Task: estimate the r²SCAN result for La<sub>2</sub>HfZrTa<sub>2</sub>O<sub>12</sub> [#7].
Answer: theoretical direct band gap 4.53 eV

Task: estimate the r²SCAN result for Bi<sub>3</sub>TiF<sub>13</sub> [#63].
Answer: formation enthalpy -2.88 eV atom⁻¹

Task: estimate the r²SCAN result for the Ge<sub>2</sub>Ta<sub>2</sub>O<sub>9</sub>(100) surface [#15].
Answer: VBM depth below vacuum 7.44 eV

Task: estimate the QSGW with the vertex result for CdSiN<sub>2</sub> [#33].
Answer: quasiparticle band gap from QSGW including vertex corrections 3.47 eV and lowest direct QP bandgap (QSGW incl. vertex correction) 4.06 eV

Task: estimate the HSE06+D3 result for Ca<sub>3</sub>Sn<sub>2</sub>GeTe<sub>6</sub> [#164].
Answer: theoretical bandgap energy 1.31 eV

Q: What does B3LYP give for Ca15Sn16RuO48 [R3] (remark: the magnetic order is undecided)?
A: The magnetic moment is 0.03 μB/atom.

Q: What does r²SCAN give for ScTaGe<sub>4</sub> [#38]?
A: The density is 8.25 g/cm3, the energy above the lowest-energy combination of other phases is 108 meV/atom, the cohesive energy per atom is 4.92 eV atom⁻¹ and the total density of states (TDOS) at E<sub>F</sub> is 0.21 per eV per atom.

Q: What does G0W0 with spin-orbit coupling give for BaSrSb2O6 [R3]?
A: The theoretical bandgap energy is 2.13 eV.

Task: estimate the r2SCAN+rVV10 result for TbEr<sub>3</sub>Br<sub>6</sub> [#10].
Answer: average surface energy γ<sub>avg</sub> of the Wulff particle 0.17 J m⁻², surface area fraction of the dominant form on the equilibrium crystal shape 39 %, degree of flatness of the equilibrium particle shape 1.07, elongation of the Wulff shape 5.64, equilibrium morphology sphericity 0.67 and nanoparticle formation energy (size 5 nm) -1.648 eV atom⁻¹

Q: What does r²SCAN give for Tl23Hg(P2O7)6 [P1]?
A: The magnetic moment is 0.00 μB/atom.

Q: What does r²SCAN give for SrCe2O4 [Cc] (remark: the magnetic order is undecided)?
A: The magnetic moment is 0.29 μB/atom.

Task: estimate the r²SCAN result for the TiNbMoN<sub>3</sub>(2-1-13) surface [#146].
Answer: surface energy per unit area 3.02 J m⁻²